crystal	space group	theory	calculated lowest direct bandgap [eV]
orthorhombic SeO₂	No. 40	DFT-HSE06	5.480